gas-phase reaction Ti(MeCp)(OH)3 → Ti(MeCp)(OH)2 + OH by a collision-limit estimate on PBE0-D3(BJ) (remark: not checked against measurements) → upper-limit estimate of log10(k∞ / s⁻¹) at T = 200 °C -23.9, upper-limit estimate of log10(k∞ / s⁻¹) at T = 300 °C -16.6, upper-limit estimate of log10(k∞ / s⁻¹) at T = 400 °C -11.5
gas-phase reaction Al(NMe2) → Al + NMe2 by a collision-limit estimate on r2SCAN-D4//PBE0-D3(BJ) (remark: not checked against measurements) → upper-limit estimate of log10(k∞ / s⁻¹) at T = 200 °C -21.1, upper-limit estimate of log10(k∞ / s⁻¹) at T = 300 °C -14.5, upper-limit estimate of log10(k∞ / s⁻¹) at T = 400 °C -9.8
gas-phase reaction AlMeCl2 → AlMeCl + Cl by a collision-limit estimate on r2SCAN-D4//PBE0-D3(BJ) (remark: not checked against measurements) → upper-limit estimate of log10(k∞ / s⁻¹) at T = 200 °C -36.8, upper-limit estimate of log10(k∞ / s⁻¹) at T = 300 °C -27.4, upper-limit estimate of log10(k∞ / s⁻¹) at T = 400 °C -20.8
gas-phase reaction IrCp(CO)(OH2) → IrCp(CO) + H2O by a collision-limit estimate on r2SCAN-D4//PBE0-D3(BJ) (remark: not checked against measurements; a ground state's spin is unsure) → upper-limit estimate of log10(k∞ / s⁻¹) at T = 200 °C 10.1, upper-limit estimate of log10(k∞ / s⁻¹) at T = 300 °C 11.4, upper-limit estimate of log10(k∞ / s⁻¹) at T = 400 °C 12.3
gas-phase reaction CH2Cl2 → CH2Cl + Cl by a collision-limit estimate on ωB97M(2)//PBE0-D3(BJ) (remark: not checked against measurements) → upper-limit estimate of log10(k∞ / s⁻¹) at T = 200 °C -19.1, upper-limit estimate of log10(k∞ / s⁻¹) at T = 300 °C -12.7, upper-limit estimate of log10(k∞ / s⁻¹) at T = 400 °C -8.3
gas-phase reaction Mg(nPr)Cl → MgCl + nPr by a collision-limit estimate on r2SCAN-D4//PBE0-D3(BJ) (remark: not checked against measurements) → upper-limit estimate of log10(k∞ / s⁻¹) at T = 200 °C -5.5, upper-limit estimate of log10(k∞ / s⁻¹) at T = 300 °C -1.3, upper-limit estimate of log10(k∞ / s⁻¹) at T = 400 °C 1.6
gas-phase reaction IrCp(CO)(NH3) → IrCp(NH3) + CO by a collision-limit estimate on PBE0-D3(BJ) (remark: not checked against measurements) → upper-limit estimate of log10(k∞ / s⁻¹) at T = 200 °C -13.1, upper-limit estimate of log10(k∞ / s⁻¹) at T = 300 °C -7.5, upper-limit estimate of log10(k∞ / s⁻¹) at T = 400 °C -3.6
gas-phase reaction SiHCl3 → SiCl3 + H by a collision-limit estimate on ωB97M-V//PBE0-D3(BJ) (remark: not checked against measurements) → upper-limit estimate of log10(k∞ / s⁻¹) at T = 200 °C -25.9, upper-limit estimate of log10(k∞ / s⁻¹) at T = 300 °C -18.4, upper-limit estimate of log10(k∞ / s⁻¹) at T = 400 °C -13.2
gas-phase reaction Cu(iPr-amd)2 → Cu(iPr-amd) + iPr-amd, iPr-amd: N,N'-diisopropylacetamidinato by a collision-limit estimate on ωB97M(2)//PBE0-D3(BJ) (remark: not checked against measurements) → upper-limit estimate of log10(k∞ / s⁻¹) at T = 200 °C -6.6, upper-limit estimate of log10(k∞ / s⁻¹) at T = 300 °C -1.7, upper-limit estimate of log10(k∞ / s⁻¹) at T = 400 °C 1.7
gas-phase reaction Cu(hfac)(CO) → Cu(hfac) + CO, hfac: hexafluoroacetylacetonato by a collision-limit estimate on PBE0-D3(BJ) (remark: not checked against measurements) → upper-limit estimate of log10(k∞ / s⁻¹) at T = 200 °C 0.0, upper-limit estimate of log10(k∞ / s⁻¹) at T = 300 °C 3.1, upper-limit estimate of log10(k∞ / s⁻¹) at T = 400 °C 5.2
gas-phase reaction SF → S + F by a collision-limit estimate on ωB97M-V//PBE0-D3(BJ) (remark: not checked against measurements) → upper-limit estimate of log10(k∞ / s⁻¹) at T = 200 °C -24.5, upper-limit estimate of log10(k∞ / s⁻¹) at T = 300 °C -17.6, upper-limit estimate of log10(k∞ / s⁻¹) at T = 400 °C -12.7
gas-phase reaction Cu(acac)(NH3) → Cu(acac) + NH3, acac: acetylacetonato by a collision-limit estimate on PBE0-D3(BJ) (remark: not checked against measurements) → upper-limit estimate of log10(k∞ / s⁻¹) at T = 200 °C 4.2, upper-limit estimate of log10(k∞ / s⁻¹) at T = 300 °C 6.4, upper-limit estimate of log10(k∞ / s⁻¹) at T = 400 °C 7.9
the gas-phase reaction Si3H8 → SiH2(SiH3) + SiH3 by a collision-limit estimate on r2SCAN-D4//PBE0-D3(BJ) (remark: not checked against measurements) → upper-limit estimate of log10(k∞ / s⁻¹) at T = 200 °C -13.4, upper-limit estimate of log10(k∞ / s⁻¹) at T = 300 °C -7.8, upper-limit estimate of log10(k∞ / s⁻¹) at T = 400 °C -3.9
gas-phase reaction MoCl5(SH) → MoCl5 + SH by a collision-limit estimate on r2SCAN-D4//PBE0-D3(BJ) (remark: not checked against measurements) → upper-limit estimate of log10(k∞ / s⁻¹) at T = 200 °C 6.7, upper-limit estimate of log10(k∞ / s⁻¹) at T = 300 °C 8.7, upper-limit estimate of log10(k∞ / s⁻¹) at T = 400 °C 10.0
the gas-phase reaction Mo(cod)(CO)4 → Mo(CO)4 + cod, cod: 1,5-cyclooctadiene by a collision-limit estimate on ωB97M(2)//PBE0-D3(BJ) (remark: not checked against measurements) → upper-limit estimate of log10(k∞ / s⁻¹) at T = 200 °C -7.5, upper-limit estimate of log10(k∞ / s⁻¹) at T = 300 °C -2.6, upper-limit estimate of log10(k∞ / s⁻¹) at T = 400 °C 0.8
the gas-phase reaction ScCp2(SiMe3) → ScCp2 + SiMe3 by a collision-limit estimate on r2SCAN-D4//PBE0-D3(BJ) (remark: not checked against measurements) → upper-limit estimate of log10(k∞ / s⁻¹) at T = 200 °C -2.7, upper-limit estimate of log10(k∞ / s⁻¹) at T = 300 °C 1.2, upper-limit estimate of log10(k∞ / s⁻¹) at T = 400 °C 3.9
the gas-phase reaction BBr3(NH3) → BBr3 + NH3 by a collision-limit estimate on ωB97M-V//PBE0-D3(BJ) (remark: not checked against measurements) → upper-limit estimate of log10(k∞ / s⁻¹) at T = 200 °C 5.5, upper-limit estimate of log10(k∞ / s⁻¹) at T = 300 °C 7.7, upper-limit estimate of log10(k∞ / s⁻¹) at T = 400 °C 9.1
gas-phase reaction Ag(hfac)(NMe3) → Ag(hfac) + NMe3, hfac: hexafluoroacetylacetonato by a collision-limit estimate on CCSD(T)//PBE0-D3(BJ) (remark: not checked against measurements) → upper-limit estimate of log10(k∞ / s⁻¹) at T = 200 °C 4.5, upper-limit estimate of log10(k∞ / s⁻¹) at T = 300 °C 6.9, upper-limit estimate of log10(k∞ / s⁻¹) at T = 400 °C 8.6
gas-phase reaction [Be(NEtMe)2]2 → 2 Be(NEtMe)2 by a collision-limit estimate on ωB97M-V//PBE0-D3(BJ) (remark: not checked against measurements) → upper-limit estimate of log10(k∞ / s⁻¹) at T = 200 °C -2.8, upper-limit estimate of log10(k∞ / s⁻¹) at T = 300 °C 1.4, upper-limit estimate of log10(k∞ / s⁻¹) at T = 400 °C 4.3
gas-phase reaction Fe(CO)4 → Fe(CO)3 + CO by a collision-limit estimate on PBE0-D3(BJ) (remark: not checked against measurements; a ground state's spin is unsure) → upper-limit estimate of log10(k∞ / s⁻¹) at T = 200 °C 2.6, upper-limit estimate of log10(k∞ / s⁻¹) at T = 300 °C 5.3, upper-limit estimate of log10(k∞ / s⁻¹) at T = 400 °C 7.2
gas-phase reaction Fe(CO)4(PF3) → Fe(CO)4 + PF3 by a collision-limit estimate on PBE0-D3(BJ) (remark: not checked against measurements; a ground state's spin is unsure) → upper-limit estimate of log10(k∞ / s⁻¹) at T = 200 °C 3.0, upper-limit estimate of log10(k∞ / s⁻¹) at T = 300 °C 5.9, upper-limit estimate of log10(k∞ / s⁻¹) at T = 400 °C 8.0
the gas-phase reaction BH2(NEtMe) → BH2 + NEtMe by a collision-limit estimate on ωB97M-V//PBE0-D3(BJ) (remark: not checked against measurements) → upper-limit estimate of log10(k∞ / s⁻¹) at T = 200 °C -42.0, upper-limit estimate of log10(k∞ / s⁻¹) at T = 300 °C -31.3, upper-limit estimate of log10(k∞ / s⁻¹) at T = 400 °C -23.8
gas-phase reaction Ge(OiPr)4 → Ge(OiPr)3 + OiPr by a collision-limit estimate on ωB97M-V//PBE0-D3(BJ) (remark: not checked against measurements) → upper-limit estimate of log10(k∞ / s⁻¹) at T = 200 °C -21.9, upper-limit estimate of log10(k∞ / s⁻¹) at T = 300 °C -14.4, upper-limit estimate of log10(k∞ / s⁻¹) at T = 400 °C -9.1
the gas-phase reaction [Mg(SiH3)2]2 → 2 Mg(SiH3)2 by a collision-limit estimate on CCSD(T)//PBE0-D3(BJ) (remark: not checked against measurements) → upper-limit estimate of log10(k∞ / s⁻¹) at T = 200 °C 8.9, upper-limit estimate of log10(k∞ / s⁻¹) at T = 300 °C 10.6, upper-limit estimate of log10(k∞ / s⁻¹) at T = 400 °C 11.8
gas-phase reaction ZnCl(OPh) → ZnCl + OPh by a collision-limit estimate on r2SCAN-D4//PBE0-D3(BJ) (remark: not checked against measurements) → upper-limit estimate of log10(k∞ / s⁻¹) at T = 200 °C -11.4, upper-limit estimate of log10(k∞ / s⁻¹) at T = 300 °C -6.2, upper-limit estimate of log10(k∞ / s⁻¹) at T = 400 °C -2.5
the gas-phase reaction Cr(CO)5(SMe2) → Cr(CO)5 + Me2S by a collision-limit estimate on ωB97M-V//PBE0-D3(BJ) (remark: not checked against measurements) → upper-limit estimate of log10(k∞ / s⁻¹) at T = 200 °C 4.4, upper-limit estimate of log10(k∞ / s⁻¹) at T = 300 °C 6.9, upper-limit estimate of log10(k∞ / s⁻¹) at T = 400 °C 8.6
gas-phase reaction MgCpH → MgCp + H by a collision-limit estimate on PBE0-D3(BJ) (remark: not checked against measurements) → upper-limit estimate of log10(k∞ / s⁻¹) at T = 200 °C -14.6, upper-limit estimate of log10(k∞ / s⁻¹) at T = 300 °C -9.2, upper-limit estimate of log10(k∞ / s⁻¹) at T = 400 °C -5.5
the gas-phase reaction GaCl3(thf) → GaCl3 + THF, thf: tetrahydrofuran by a collision-limit estimate on CCSD(T)//PBE0-D3(BJ) (remark: not checked against measurements) → upper-limit estimate of log10(k∞ / s⁻¹) at T = 200 °C 5.0, upper-limit estimate of log10(k∞ / s⁻¹) at T = 300 °C 7.3, upper-limit estimate of log10(k∞ / s⁻¹) at T = 400 °C 8.9
gas-phase reaction TaF3 → TaF2 + F by a collision-limit estimate on r2SCAN-D4//PBE0-D3(BJ) (remark: not checked against measurements; a ground state's spin is unsure) → upper-limit estimate of log10(k∞ / s⁻¹) at T = 200 °C -50.8, upper-limit estimate of log10(k∞ / s⁻¹) at T = 300 °C -39.0, upper-limit estimate of log10(k∞ / s⁻¹) at T = 400 °C -30.7
gas-phase reaction ReCp(vtms)(CO)2 → ReCp(vtms)(CO) + CO, vtms: vinyltrimethylsilane by a collision-limit estimate on r2SCAN-D4//PBE0-D3(BJ) (remark: not checked against measurements) → upper-limit estimate of log10(k∞ / s⁻¹) at T = 200 °C -9.4, upper-limit estimate of log10(k∞ / s⁻¹) at T = 300 °C -4.7, upper-limit estimate of log10(k∞ / s⁻¹) at T = 400 °C -1.4
gas-phase reaction PbMe2 → PbMe + Me by a collision-limit estimate on ωB97M-V//PBE0-D3(BJ) (remark: not checked against measurements; spin-orbit coupling is treated only roughly) → upper-limit estimate of log10(k∞ / s⁻¹) at T = 200 °C -2.8, upper-limit estimate of log10(k∞ / s⁻¹) at T = 300 °C 0.7, upper-limit estimate of log10(k∞ / s⁻¹) at T = 400 °C 3.2
gas-phase reaction GaCl2Br → GaClBr + Cl by a collision-limit estimate on PBE0-D3(BJ) (remark: not checked against measurements) → upper-limit estimate of log10(k∞ / s⁻¹) at T = 200 °C -26.0, upper-limit estimate of log10(k∞ / s⁻¹) at T = 300 °C -18.5, upper-limit estimate of log10(k∞ / s⁻¹) at T = 400 °C -13.2